Simulation summary

compound & symmetry & system & method & remark & workfunction [eV] \\
\hline
LaAgZn$_{2}$ (110) & Fm$\bar{3}$m & 4.8 Å thick film & r2SCAN & - & 3.21 \\
alpha-polonium (311) & - & 7.0 Å thick film & LDA & - & 5.19 \\
SrPd2Si2 & I4/mmm & (100) surface, 6.4 Å film & r2SCAN & - & 3.56 \\
Y$_{3}$IrNi$_{2}$Al$_{3}$ (10$\bar{1}$0) & P$\bar{6}$2m & 6.0 Å thick film & r2SCAN & - & 2.87 \\
TiAl$_{3}$N$_{4}$ (100) & I4/mmm & 8.2 Å thick film & HSE06 & - & 1.86 \\
NbPd & - & (101) surface slab, film thickness ~9 Å, {111}-oriented with respect to the parent cubic axes & r2SCAN & - & 4.66 \\
Nb$_{3}$Ru$_{4}$Al (110) & P4/mmm & 10.8 Å thick film & HISS & - & 4.56 \\
Y5RuAg4 & P4/mmm & (101) surface, 10.3 Å film & HSE06 & - & 3.41 \\
SrIrCoSi$_{2}$ (100) & I$\bar{4}$m2 & 6.0 Å thick film & r2SCAN & - & 3.77 \\
Y2Mo2Ge2C & C2/m & (100) surface, 9.2 Å film & LDA & - & 3.78 \\
BaCu4P2 & R-3m & (10-11) surface, 6.9 Å film & PBEsol & doubtful: the cells may differ in a second way, such as a distortion that only some of them made, so their differences needn't come from the stated change & 1.59 \\
Mg$_{4}$SnSb (101) & P4/mmm & 7.8 Å thick film & HSE06 & - & 3.66 \\
Nb$_{2}$Sn (001) & I4/mmm & 9.1 Å thick film & r2SCAN+SOC & - & 3.50 \\
Sc$_{2}$Sb & - & (101) surface slab, approximately 7 Å thick & LDA & - & 2.90 \\
RuCo$_{3}$ (11$\bar{2}$0) & P$\bar{6}$m2 & 7.7 Å thick film & HISS & doubtful & 4.20 \\
LaAuInGa$_{2}$ (100) & Imm2 & 4.3 Å thick film & LDA & - & 4.36 \\
IrNi$_{3}$ (110) & P4/mmm & 9.2 Å thick film & LDA & - & 4.99 \\
Mn2Ga5 & - & (100) film, about 9 Å thick & r2SCAN & doubtful & 4.13 \\
Cu$_{2}$Bi$_{2}$O$_{2}$SSe & P4mm & 2D sheet, thickness of 2 layers & PBEsol+D3(BJ) & doubtful & 6.05 \\
Mg2ZrTi & - & (110) film, about 8 Å thick, with Li for the outermost Mg & HSE06 & doubtful: the cells may be in different spin or electronic states, so their differences needn't come from the stated change & 3.14 \\
Ag$_{4}$Cu$_{5}$ & - & (001) surface slab, ~12 Å thick ({531} of the parent cubic lattice), outermost Ag replaced by Al & HSE03 & - & 4.27 \\
ZrTeS$_{4}$ & - & Sb$_{Te}$ center in a sheet, site fraction 1/6 & LDA & - & 6.23 \\
CeCrS$_{3}$ (010) & Pnma & 7.4 Å thick film & PBEsol & - & 4.44 \\
NiHfAs2 & - & (001) film, about 13 Å thick (on the ordered crystal's own axes), with Sb for the outermost As & r2SCAN & - & 4.51 \\
PtSbTe & P213 & (001) surface, 13.1 Å film & HSE06 & - & 4.74 \\
Ni$_{2}$Ag$_{2}$In$_{5}$Bi (11$\bar{2}$0) & P3m1 & 9.0 Å thick film & PBEsol & - & 4.11 \\
Pt$_{8}$In (100) & I4/mmm & 16.8 Å thick film & HSE12s & - & 5.10 \\
In$_{2}$AuCoSb$_{2}$ & - & (11$\bar{2}$0) surface slab, ca. 9 Å thick, in the ordered crystal's own setting, outermost In sites occupied by Sn & r2SCAN & - & 4.65 \\
Co$_{3}$Pt$_{4}$Cu (110) & P4/mmm & 7.6 Å thick film & r2SCAN+rVV10 & - & 5.16 \\
WTi2VC4 & R3m & (11-20) surface, 6.0 Å film & r2SCAN & - & 4.05 \\
Mg$_{2}$CuNiGe$_{2}$ (010) & Ibam & 6.2 Å thick film & HSE06 & - & 3.66 \\
V2ZnN & P63/mmc & (10-10) surface, 7.4 Å film & r2SCAN+rVV10 & - & 4.25 \\